Calculated properties

Compound & Case & Functional & Remark & ¹⁷O isotropic hfcc [MHz] & Oxygen-17 principal hyperfine parameter A of smallest magnitude [MHz] & ¹⁷O hyperfine principal value (intermediate in magnitude) [MHz] & Largest-magnitude principal value of the ¹⁷O hyperfine tensor [MHz] \\
\hline
low-density non-crystalline InGaZnO4 (mass density 5.53 g/cm³) & O atom (neighbours In at 2.11 Å (which has 5 O), In at 2.23 Å (6 O), In at 2.25 Å (6 O), In at 2.33 Å (4 O); 3.52 Å from the defect) at an O vacancy (charge +1; the missing O was bonded to 3 In; nearest metals In at 2.1 Å, In at 2.3 Å, In at 2.4 Å, Ga at 3.6 Å and Zn at 3.7 Å) & LAK on r2SCAN geometries & not checked against measurements; a learned potential made the glass; this form is never the stable one in HSE06 & -65.0 & -57.4 & -57.8 & -79.7 \\